{"formula": "methylated amorphous SiO2 (a model of SiOCH), with 2.8 Si-CH3 and 1.4 OH per nm², carrying the product of O-H* + Mo(NtBu)2(NMe2)2 → O-Mo(NtBu)2(NMe2)* + HNMe2", "case": "reaction Mo(NtBu)2(NMe2)* + H2 → MoH(NtBu)(NHtBu)(NMe2)*, 1.45 nm² cell, gas at 10 Pa", "xc": "transition-state theory on rev-vdW-DF2//r2SCAN+rVV10", "remark": "not checked against measurements; one patch of a glass that a learned potential made; the reference surface relaxed to a lower form; the slab may have a lower form; with estimated vibrations", "log10 of the first-order rate constant for reaction of the adsorbed species, in s⁻¹, at 250 °C": -3.8}